Simulation summary

r2SCAN+rVV10 run on NH2- and H-covered GaN(10-10), each outermost Ga bearing one NH2 and each outermost N one H, reaction N-GaMe2* + NH2 → N-GaMe(NH2)* + Me (ligand's substitution by a radical; following N-H* + GaMe3 → N-GaMe2* + CH4; the grafted Ga is bonded to one N and one NH2 of the surface), 0.99 nm² cell finished: Bader charge of the reacting Ga atom at the transition state = 1.56 e, Bader charge of the reacting C atom at the transition state = -0.15 e, Bader charge of the reacting N atom at the transition state = -1.17 e